Calculations on the reaction Si-H* + Ru(EtCp)2 → Si-Ru(EtCp)* + EtCpH (Ru(EtCp)2 = bis(ethylcyclopentadienyl)ruthenium) at a full inhibitor layer of (dimethylamino)trimethylsilane (bound by SiMe3(NMe2) + H* → SiC3H9* + C2H7N; 3.4 per nm²), less one molecule per cell, on Si(100)-(2×1), with one OH and one H on each dimer, and every OH on the same side of the row (1.18 nm² cell, gas at 10 Pa) with transition-state theory on rev-vdW-DF2//r²SCAN+rVV10 (remark: not checked against measurements; with estimated vibrations) yield a Arrhenius activation energy of the reaction from the adsorbed state (250 °C) of 3.45 eV, a log10 of the rate constant of the reaction from the adsorbed state in s⁻¹ (250 °C) of -22.1, a log10 of the reverse rate constant in s⁻¹ (250 °C) of 3.6 and a log10 of the reaction probability per collision (250 °C) of -33.0. With ωB97M-V//ωB97X-D3(BJ), we obtain for the gas-phase dissociation SbH2Et → SbH2 + C2H5 (remark: not checked against measurements) a bond dissociation energy at 0 K of 2.24 eV. With LC-ωPBE-D3(BJ)/SMD//B3LYP-D4, we obtain for the wet chemical oxidation of the Si-Si bond in silicon (cluster model SiH(SiH3)2-SiH3) by aqueous HO2⁻ (microsolvated by 3 additional H2O, c(etchant) = 1 mol/L, oxidation in multiple steps) (remark: this method missed its lab check) a Gibbs energy barrier at 25 °C (largest rise from the reactants or any minimum reached first) of 62.6 kJ/mol and a log10 of the Eyring rate per bond in s⁻¹ (25 °C, 1 mol/L of etchant) of 1.8. With PBEsol on r²SCAN+rVV10 geometries, we obtain for an unsupported 7-cation-layer slab model of the rutile (P42/mnm) TiO2 (101) surface (no adsorbates) (remark: not checked against measurements; these methods wrongly put other TiO2 phases below rutile) an energy relative to the bulk rutile (P42/mnm) phase of 256.9 meV per cation. Calculations on the solute Ru on the (111) surface of Cu in Fm-3m (unreconstructed, with the A step (close-packed, with a square microfacet), on the vicinal (557) surface with terraces 12.4 Å wide, one Ru per 7.6 Å of step, with Ru attached to the step as an adatom) with PBEsol yield a magnetic moment of Ru of 1.5 μB. With HSE06, we obtain for C in place of O near the interface of amorphous SiO2 atop amorphous InGaZnO4 in model 2 (in the amorphous InGaZnO4, 4.0 Å away from interface 1) (remark: one site in one model; a metastable level; the glass itself may hold the carrier; includes a wider rearrangement of the stack; an unsure charge correction; this method missed its lab check) a transition level above valence band of amorphous InGaZnO4 (+3/+2) of 1.72 eV. Calculations on the gas-phase dissociative electron attachment e⁻ + OsI → Os + I⁻ with ωB97M-V//ωB97X-D3(BJ) (remark: not checked against measurements; includes a large, rough spin-orbit shift) yield a thermochemical threshold energy at 0 K of -0.60 eV. Calculations on hydrogen transfer to the surface ((CH3)3CN* → CH3C(CH2)(CH3)N* + H*) on tetragonal MoSi2(112) with Si termination and an initial Si adatom density of 16.9 nm⁻² (1.24 nm² of surface per periodic cell) with r²SCAN+rVV10//rev-vdW-DF2 (remark: the same calculation in rev-vdW-DF2 missed its lab check on clean surfaces' barriers; the surface itself rearranges; the layer rearranges into a lower form than its reference; the layer has a lower arrangement that the search missed; counts from the reactant's rearranged layer) yield an activation barrier from the adsorbed reactant of 2.16 eV and a reverse activation barrier from the separately adsorbed products of 2.92 eV.